LaLuGa2O6 in R32; PBEsol (remark: doubtful: the cell and its end members may not have kept one structure); mixing enthalpy with respect to R-3c LaGaO3 and R-3c LuGaO3 15.80 meV/atom